Calculated properties

r2SCAN meta-GGA run on RuAl(110)/O-terminated α-quartz SiO₂(0001) coincidence interface with Si substituted on Ru sites, one solute atom per 1.26 nm², matched at 10:6 surface cells, rotated by 0°, SiO2 strained by 1.1% and -1% (remark: not checked against measurements; an idealized interface, with no sites tried inside the SiO2; the partner has distorted; may not be fully relaxed; the host has moments that may be an artifact; the interface was relaxed in a higher electronic state; the conductor would break within itself first; the fracture surfaces are metastable; the bare oxygen-rich face may have a lower form) finished: surface segregation energy of a substitutional solute from bulk RuAl onto the RuAl fracture surface (< 0 when bound) = -2.83 eV